First-principles data

[a mean-field microkinetic model on optB88-vdW//rev-vdW-DF2 (worse than guessing on published processes)] NiSi thermal ALD recipe (first pulse: Ni(TMEDA)Cl₂, second pulse: SiH₃Cl, substrate: Ni/Si-terminated NiSi(111)), doses: 10 Pa for 2 s then 100 Pa for 10 s, with 5 s purges, tmeda: tetramethylethylenediamine (remark: this model missed its lab check; growth from the precursor alone may be false; the model has no sink for the precursor's carbon, so any that stays limits growth; some by-products' volatility is assumed; self-limited growth, off the film's composition; not yet steady): net Ni loading per cycle at T = 200 °C = 0.31 atoms/nm², net Si loading per cycle at T = 200 °C = 0.015 atoms/nm²